Calculated properties

With r2SCANh, we obtain for quadruple perovskite LaCu$_{3}$Cr$_{4}$O$_{12}$ a magnetic moment of 0.00 μ_B/atom.